| formula | system | method | remark | C_Q (e²qQ/h) of ¹⁷O [MHz] |
|---|---|---|---|---|
| a-InGaZnO4 cooled at a rate of 270 × 10¹² K/s | O atom (bonded to 2 Ga and 2 Zn; 3.41 Å from the defect) at interstitial H (charge +1; as a hydroxyl; nearest metals Ga at 2.5 Å, Zn at 2.5 Å, Ga at 2.7 Å, Ga at 3.4 Å and In at 3.4 Å) | LAK on r2SCAN geometries | such values missed their lab check; a learned potential made the glass | -1.81 |